Simulation summary

| Crystal | Symmetry | System | Method | Remark | Result | experiment |
|---|---|---|---|---|---|---|
| NbGa intermetallic | Cmmm | - | r2SCAN meta-GGA | - | mean density of states in a window of roughly ±0.2 eV centred on EF 0.405 states/eV per atom; mean carrier speed at the Fermi energy 5.774 10⁵ m/s; directionally averaged bare plasma frequency 5.641 eV; directionally averaged resistivity–mean free path product 10.96 10⁻¹⁶ Ω m² | - |
| beryllium zinc cadmium selenide (Be₂ZnCdSe₄) | Pc | - | SevenNet-0 (machine-learned potential) | without LO-TO splitting | maximum zone-center phonon frequency (no LO-TO splitting) 493 1/cm | - |
| NbTa2W3 | P2/m | - | DFT (PBEsol) | - | heat of formation -0.06 eV atom⁻¹ | - |
| calcium cadmium tin nitride (Ca₂CdSnN) | P4/mmm | - | DFT (PBEsol) | - | heat of formation -0.55 eV atom⁻¹ | - |
| MoCu₂Ni intermetallic | P4/mmm | - | r2SCAN+rVV10 | doubtful: a missing or small moment may come from starting with too little spin, or none | heat of formation 0.42 eV atom⁻¹ | - |
| magnesium mercury tin phosphide (MgHgSn₂P₄) | I4̄ | +1.6% strain along the [001] axis, no transverse cell relaxation | LAK | - | theoretical direct band gap 1.278 eV | - |
| calcium bismuth hafnium oxide (CaBi₂HfO₆) | R3 | under biaxial strain of -1.2% in the (0001) plane | HSE06 hybrid DFT | - | theoretical energy gap 4.35 eV | - |
| Rb₄HCl₂Br | P2/m | -1% uniaxial deformation along [100] | LDA (VWN) | - | theoretical direct band gap 3.335 eV | - |
| HgSc₂Se₂Te₂ | C2 | under biaxial strain of -1.5% in the (001) plane | SevenNet-0 (machine-learned potential) | - | strain energy per atom 1.683 meV atom⁻¹; average in-plane stress (tensile positive) -0.545 GPa | - |
| MgRh₂In intermetallic | P4/mmm | - | r2SCAN meta-GGA | - | basal-plane ρλ 12.61 10⁻¹⁶ Ω m²; ρ × λ parallel to the c axis 12.65 10⁻¹⁶ Ω m² | - |
| titanium indium phosphide (Ti₂InP) | P6₃/mmc | - | HSE06 hybrid DFT | - | mean atomic volume 17.8 Å³/atom | - |
| In₃Al₂As₄Sb | R3m | - | PET-OMat-S (machine-learned potential) | - | mean atomic volume 28.3 Å³/atom | - |
| greenockite (CdS) | - | - | mBJ | - | theoretical energy gap 2.69 eV | band gap = 2.45 eV (wurtzite) |
| lead aluminum tantalum oxide (Pb₂AlTaO₆) | Fm3̄m | - | HSE06 hybrid DFT | - | heat of formation -2.23 eV atom⁻¹ | - |
| Ba₂Mg₂SeS₃ | Pmm2 | - | DD-r2SCANH | - | theoretical energy gap 3.78 eV | - |
| Sr2CdSb2 | Cmc21 | - | HSE06 hybrid DFT | without LO-TO splitting | maximum zone-center phonon frequency (no LO-TO splitting) 152 1/cm | - |